DFT results

With r²SCAN, we obtain for the (11-23) surface of Hf2CuAl3 in R-3m a specific surface energy of 1.97 J/m^2.
With r2SCAN+rVV10, we obtain for a (101)-oriented surface of orthorhombic ReO2F3 in Cmce a specific surface energy of 0.10 J/m^2.
Calculations on the (001) surface of Mg4Al in Immm with r2SCAN+rVV10 yield a specific surface energy of 0.87 J/m^2.
Calculations on a (103)-oriented surface of tetragonal Co2ZnSi in P4/mmm with r²SCAN yield a specific surface energy of 1.99 J/m^2.